MgAg2SnTe4 (space group I-4) (+2.4% uniaxial strain along [100]) was studied in HSE06, where its calculated energy band gap equals 1.10 eV.